First-principles data

Crystal, Space group, Case, Method, Result
Ag7Ni, "C2/m, no. 12", -, HSE, V/N 16.8 Å^3/atom
V2Pd2GeSi, Pmc21, on the lattice of Ta2Pd2GeSi, r²SCAN, "longitudinal wave velocity of the polycrystalline aggregate 4.811 km s⁻¹; speed of sound (shear waves, polycrystal) 2.691 km s⁻¹; Debye temperature from elastic constants 359.0 K"